First-principles data

| crystal | method | remark | result |
|---|---|---|---|
| amorphous In₂₃.₈Zn₂₀.₃O₅₅.₉ | r2SCAN with HSE06's shift | a learned potential made the glass | refractive index at 633 nm 2.168 |
| amorphous In₂₀.₂Ga₁₁.₈Zn₁₀.₁O₅₈ | r2SCAN+rVV10 | a learned potential made the glass | density 6.192 g/cm³; Young's modulus 105 GPa; mean coordination of the cations 5.01; mean bond length 2.059 Å; formation energy -1.79 eV/atom |
| amorphous Sn₂₃.₇Zn₈.₉Al₄.₄O₆₃ | r2SCAN+rVV10 | a learned potential made the glass | density 6.021 g/cm³; Young's modulus 121 GPa; mean coordination of the cations 5.40; mean bond length 2.026 Å; formation energy -1.87 eV/atom |
| amorphous Zr62Hf38 oxynitride with 38% N | r2SCAN | a learned potential made the glass | static dielectric constant 28.2 |
| amorphous Hf–Al–Zr–O–N (26.4 at.% Hf, 7.1 at.% Al, 3.7 at.% Zr, 46.4 at.% O and 16.3 at.% N) | r2SCAN+rVV10 | a learned potential made the glass | density 8.438 g/cm³; Young's modulus 152 GPa; mean coordination of the cations 5.84; mean bond length 2.081 Å; formation energy -3.07 eV/atom |
| amorphous Si90Al10 oxynitride with 51% N | r2SCAN | a learned potential made the glass | static dielectric constant 6.62 |
| amorphous Si–Mg–O–N (29.2 at.% Si, 12.5 at.% Mg, 32.6 at.% O and 25.6 at.% N) | r2SCAN | a learned potential made the glass | static dielectric constant 7.96 |
| amorphous Hf52Sc48 oxide | r2SCAN+rVV10 | a learned potential made the glass | density 7.057 g/cm³; Young's modulus 149 GPa; mean coordination of the cations 6.19; mean bond length 2.111 Å; formation energy -3.77 eV/atom |
| amorphous Ti₂₈.₃Ge₅O₆₆.₇ | r2SCAN+rVV10 | a learned potential made the glass | density 3.925 g/cm³; Young's modulus 105 GPa; mean coordination of the cations 5.43; mean bond length 1.925 Å; formation energy -3.04 eV/atom |
| amorphous Ti₁₆.₇Te₁₆.₇O₆₆.₇ | r2SCAN+rVV10 | a learned potential made the glass | density 4.739 g/cm³; Young's modulus 63.9 GPa; mean coordination of the cations 4.71; mean bond length 1.932 Å; formation energy -2.19 eV/atom |
| amorphous Hf–Sr–O–N (25.1 at.% Hf, 15.4 at.% Sr, 47 at.% O and 12.5 at.% N) | r2SCAN with HSE06's shift | a learned potential made the glass | theoretical Tauc gap 3.99 eV; refractive index at 633 nm 2.063 |
| amorphous Si49B21Al15Ti15 oxide | r2SCAN with HSE06's shift | a learned potential made the glass | theoretical Tauc gap 4.42 eV; refractive index at 633 nm 1.602 |